DFT (r2SCAN) predicts that a Sr_Sc center in AlB2-type scandium diboride (25% Sr doping) has a mean density of states in a window of roughly ±0.4 eV centred on EF of 0.305 states/eV per atom.
DFT (r2SCAN) predicts that ordered Sn0.5Ge0.5Te(100) surface in No. 43 (6.5-Å-thick slab) has a γ_surf of 0.41 J m-2.